We ran PET-OMat-S (machine-learned potential) on BaSrPd4As4 (Cmmm) (remark: doubtful: the cell and its end members may not have kept one structure) and found that its SrPd2As2–BaPd2As2 mixing energy (I4/mmm endmembers as reference) is 2.839 meV per atom.